first intermediate along the pathway for aqueous Ge–Si cleavage by HF in SiGe modeled as the Ge(OH)3-SiH3 cluster, 3 further explicit waters, etchant at 1 mol/L, associative path; at this point: adduct by B3LYP-D4/C-PCM → Ge–Si distance to the leaving group 2.392 Å, length of the new Ge-F bond 1.969 Å, angle of the new bond relative to the bond to the leaving group 87 degrees
Σ7 (111) twist grain boundary in diamond-cubic C by HSE06 (remark: not checked against measurements) → EGB 3.352 J/m^2
NH3 on the Al/Sc-terminated (111) surface of Al3Sc by rev-vdW-DF2 (remark: this method missed its lab check on binding energies) → harmonic ΔG_ads at 200 °C, 10 Pa 0.07 eV, harmonic ΔG_ads at 300 °C, 10 Pa 0.28 eV, harmonic ΔG_ads at 400 °C, 10 Pa 0.49 eV
Ru (0001), bare, reaction HfI4 → HfI3* + I*, supercell area of 1.01 nm² by optB88-vdW//r2SCAN+rVV10 (remark: not checked against measurements; other bonds change too) → annealed-surface reaction energy, separated reactants to adsorbed products -4.72 eV
biaxially strained GaN(10-10) (−3.0% in plane, otherwise clean), reaction H* + H* → H2(g) (recombinative desorption) at two bonded surface atoms (Ga-H and N-H), surface supercell of 1.24 nm² by ωB97M-V//r2SCAN+rVV10 (remark: not checked against measurements) → overall reaction energy, products separated 2.12 eV, pre-desorption reaction energy (to adsorbed products) 1.92 eV, product desorption energy 0.20 eV
clean CoSi2(111) surface with Si–Co–Si trilayer termination, N atom (in C2H8NSi; bonded to 2 C and Si, and to Si of the surface) of reacted SiH3(NMe2) (split into C2H8NSi (on Co and Si) and H (on Co and Si)), adsorbed at an areal density of 0.91/nm² by RPBE ΔSCF on r2SCAN+rVV10 geometries (remark: not checked against measurements; other products may be lower) → core-level N 1s binding-energy shift (relative to N bonded to 2 C and Si in gaseous SiH3(NMe2), after adding the adsorbate-free surface's work function) 0.11 eV
face-centered cubic Ir, Ta at a substitutional site by r2SCAN (remark: the same calculation in PBEsol missed its lab check) → triply degenerate eigenvalue of the elastic dipole tensor (> 0 for dilatation of the crystal) 6.8 eV
regular Si-Si bond with added F near the interface of nitrided SiO2 on Si(001), in the silicon, 1.2 Å away from interface 1 by HISS (remark: one site in one model; shallow levels aren't counted; the defect moves or rebonds away from this site) → equilibrium trap charge state with EF at Ev of Si 1 e, q at EF = E_CBM of Si -1 e